Calculated properties

## amorphous InGaZnO4 (a-InGaZnO4), Ga atom (bonded to 4 O and 1 H; to 4 O without the defect; 1.87 Å from the defect) at interstitial H (charge -1; as H on metal; nearest metals Ga at 1.9 Å, In at 1.9 Å, Ga at 3.2 Å, Ga at 3.2 Å and Ga at 3.4 Å)
r²SCAN results
remark: such values missed their lab check; a learned potential made the glass; usually not the lowest form at this charge; includes a lasting rearrangement of the glass
⁷¹Ga quadrupolar coupling constant C_Q: -13.9 MHz
asymmetry parameter η of the electric field gradient tensor: 0.51

## amorphous Ga2O3 (a-Ga2O3), Ga atom (bonded to 5 O; 3.34 Å from the defect) at an O vacancy (charge +2; the missing O was bonded to 4 Ga; nearest metals Ga at 2.1 Å, Ga at 2.2 Å, Ga at 2.3 Å, Ga at 2.4 Å and Ga at 3.3 Å)
LAK on r2SCAN geometries results
remark: such values missed their lab check; a learned potential made the glass
⁷¹Ga quadrupolar coupling constant C_Q: -18.6 MHz

## amorphous In-Ga-Zn oxide (In:Ga:Zn = 2:1:1), Ga atom (bonded to 5 O; 2.79 Å from the defect) at interstitial H (charge +1; as a hydroxyl; nearest metals In at 2.6 Å, Ga at 2.6 Å, In at 2.7 Å, Ga at 2.8 Å and In at 2.8 Å)
LAK on r2SCAN geometries results
remark: such values missed their lab check; a learned potential made the glass
⁷¹Ga quadrupolar coupling constant C_Q: 11.9 MHz

## amorphous gallium-zinc oxide (5:1 Ga:Zn), Ga atom (with a share of the trapped electrons; neighbours O at 1.83, 1.93 and 1.94 Å; nearest metal Ga at 2.58 Å; 1.51 Å from the defect) at an O vacancy (charge 0; the missing O was bonded to 3 Ga; nearest metals Ga at 1.4 Å, Ga at 1.5 Å, Ga at 2.1 Å, Ga at 3.2 Å and Ga at 3.3 Å)
LAK on r2SCAN geometries results
remark: such values missed their lab check; a learned potential made the glass
⁷¹Ga quadrupolar coupling constant C_Q: -23.5 MHz
asymmetry parameter η of the electric field gradient tensor: 0.46

## amorphous indium-gallium oxide (1:5 In:Ga), Ga atom (with a share of the trapped electrons; neighbours O at 1.88, 1.91 and 2.07 Å; nearest metal In at 2.81 Å; 1.28 Å from the defect) at an O vacancy (charge 0; the missing O was bonded to 1 In and 3 Ga; nearest metals Ga at 1.3 Å, In at 2.2 Å, Ga at 2.4 Å, Ga at 3.0 Å and In at 3.5 Å)
r²SCAN results
remark: such values missed their lab check; a learned potential made the glass
⁷¹Ga quadrupolar coupling constant C_Q: 33.9 MHz
asymmetry parameter η of the electric field gradient tensor: 0.55

## amorphous In-Ga-Zn oxide (In:Ga:Zn = 1:3:2), Ga atom (with a share of the trapped electrons; neighbours O at 1.83, 1.86 and 1.92 Å; nearest metal Ga at 2.40 Å; 1.61 Å from the defect) at an O vacancy holding one H (charge -1; as H on metal; the missing O was bonded to 3 Ga; nearest metals Ga at 1.6 Å, Ga at 1.8 Å, Ga at 2.1 Å, Ga at 3.4 Å and Ga at 3.6 Å)
LAK on r2SCAN geometries results
remark: such values missed their lab check; a learned potential made the glass; metals trap two of the electrons, and in HSE06 such forms are almost never as stable as charge +1
⁷¹Ga quadrupolar coupling constant C_Q: -25.6 MHz
asymmetry parameter η of the electric field gradient tensor: 0.59